DFT results

With HSE06 at r²SCAN's lattice, we obtain for As on Si's site next to Cl on C's site in 4H-SiC [P63mc] (4H polytype, charge -1, C1 but nearly Cs symmetry) a d_min(Cl–Si) at the defect of 2.125 Å.